First-principles data

- V_O + 2 H near the a-HfO<sub>2</sub>/a-SiO<sub>2</sub> interface, 0.8 Å into the a-SiO<sub>2</sub> from interface 1: TASK (remark: one site in one model; shallow levels aren't counted; the passivant doesn't stay bonded at the defect) stable charge state q at E<sub>F</sub> = E<sub>V</sub> (amorphous HfO<sub>2</sub>) 4 e, most stable charge state when E<sub>F</sub> lies at the CBM of a-HfO<sub>2</sub> 0.00 e